First-principles data

LDA predicts that Al1 As1 Ga4 N4 (I-4m2, no. 119) has a DOS near EF (about ±0.2 eV) of 0.087 states/eV per atom.
r2SCAN gives Na5 Sn2 (R-3m, no. 166) a lattice constant a of 5.413 angstrom, a lattice parameter c of 22.24 angstrom, a density of 3.111 g/cc and an average nearest-neighbor distance ⟨dNN⟩ of 3.121 angstrom.
LDA gives Sr2La2Ag2Se3S3 (Cm) a computed VBM–CBM gap of 1.1 eV.
r2SCAN predicts that Au1 La1 Pd1 Zn1 (R3m, no. 160) has an atomic volume of 21 A^3/atom.
LDA predicts that Al1 Ga3 P2 Sb2 (Pmm2, no. 25) has an atomic volume of 24 A^3/atom.
evGW0@PBEsol gives Hf2ZrSe6 (Cm) a computed VBM–CBM gap of 1.3 eV.
AM05 gives Hf3 Mn1 O1 (Pm-3m, no. 221) (remark: without LO-TO splitting) a maximum zone-center phonon frequency (no LO-TO splitting) of 561 cm⁻¹.
HSEsol+SOC gives Hg1 Mg3 S2 Se2 (Pmm2, no. 25) a highest Gamma-point phonon wavenumber of the calculated cell of 347.8 cm⁻¹.
r2SCAN predicts that H1 Na1 Pb1 (P21/m, no. 11) has a mean distance between the Pb site and its first-shell neighbors of 1.932 angstrom.
PBEsol predicts that C1 N1 Zr2 (P63/mmc, no. 194) has a room-temperature resistivity of 43 μΩ·cm.
PBEsol gives Ag3 Au1 Cs1 Rb1 Sb2 (Cm, no. 8) a formation enthalpy of -0.1 eV atom⁻¹.
r²SCAN+rVV10 predicts that Sn5SeTe4 (C2/m) (remark: doubtful: it includes the strain energy of another functional's geometry) has a formation enthalpy of -0.3 eV atom⁻¹.